With PBEsol on r²SCAN geometries, we obtain for Ge diffusing by the vacancy mechanism in RuTi intermetallic (No. 221) (at a Ru lattice site with a paired Ru vacancy, rich limits bounded by the pure elements or by spontaneously forming vacancies, no competing compounds included) (remark: the same calculation in r2SCAN missed its lab check; an upper bound; diffusion in real samples may be far faster) a diffusion activation energy at the equilibrium vacancy concentration under Ru-rich conditions of 6.72 eV and a diffusion activation energy at the equilibrium vacancy concentration under Ti-rich conditions of 5.21 eV.
With r²SCAN, we obtain for Li diffusing by the vacancy mechanism in Ru2Al3 intermetallic (No. 139) (at an Al lattice site with a paired Al vacancy, rich limits bounded by the pure elements or by spontaneously forming vacancies, no competing compounds included) (remark: this method missed its lab check; an upper bound; diffusion in real samples may be far faster) a diffusion activation energy at the equilibrium vacancy concentration under Ru-rich conditions of 2.98 eV and a diffusion activation energy at the equilibrium vacancy concentration under Al-rich conditions of 4.26 eV.